Calculated properties

BCl$_{2}$* dissociation to BCl* + Cl* at the (111) surface of nickel was studied in r2SCAN+rVV10//rev-vdW-DF2 (remark: not checked against measurements), where its reaction energy (each species adsorbed separately) equals -1.01 eV.
Within optB88-vdW//r2SCAN+rVV10, the reaction N-H* + HfCp(NMe2)3 → N-Hf(C5H5)(NMe2)2* + HNMe2 (HfCp(NMe2)3 = (cyclopentadienyl)tris(dimethylamido)hafnium) at a full inhibitor layer of butylamine (bound by BuNH2 → C4H11N*; 1.7 per nm²) on amorphous Si$_{3}$N$_{4}$ with 4.3×10¹⁴ cm⁻² NH$_{2}$ and 4.3×10¹⁴ cm⁻² NH (1.16 nm² periodic slab model) (remark: not checked against measurements; its edge-sharing tetrahedra may be unusually reactive; one patch of a glass that a learned potential made; the separated products may be too high; the slab has a lower form) is found to have a reaction energy (from the separated reactants to the separated products) of -0.79 eV.
the reaction Al(N(CH3)2)2(EtCp)* → Al(N(CH3)2)2* + (EtCp)* on Al-terminated RuAl(100) was studied in RPBE//rev-vdW-DF2 (remark: this method puts whole depositions too far uphill), where its reaction energy (each species adsorbed separately) equals -0.29 eV.
the reaction CH3NH2* → CH2NH2* + H* on Ru(10-15) was studied in optB88-vdW//rev-vdW-DF2 (remark: not checked against measurements), where its reaction energy (each species adsorbed separately) equals -0.38 eV.